Simulation summary

r2SCAN+U predicts that rhombohedral NaBaTi5OsO14 (R3m, No. 160) has a magnetic moment of 0.0 μB per atom.
DFT-r2SCAN predicts that triclinic K36CrAg17Sb18 (P-1, No. 2) (remark: the magnetic order is undecided) has a magnetic moment of 0.1 μB per atom.
r2SCAN+rVV10 predicts that cubic TaAu3 (Pm-3m, No. 221) has a magnetic moment of 0.0 μB per atom.
r2SCAN+rVV10 predicts that orthorhombic Pt2O2(SeO3) (Cmc2_1, No. 36) (remark: the magnetic order is undecided) has a magnetic moment of 0.1 μB per atom.
DFT-r2SCAN gives Y2Mg4C3Se (R-3m) a magnetic moment of 0.0 μB per atom.
r2SCAN+rVV10 gives orthorhombic Ca2SnS4 (Cmmm, No. 65) a magnetic moment of 0.0 μB per atom.
DFT-r2SCAN predicts that trigonal TaB6 (P-3m1, No. 164) has a magnetic moment of 0.0 μB per atom.
DFT-r2SCAN predicts that cubic FeSi3 (Pm-3m, No. 221) has a magnetic moment of 0.0 μB per atom.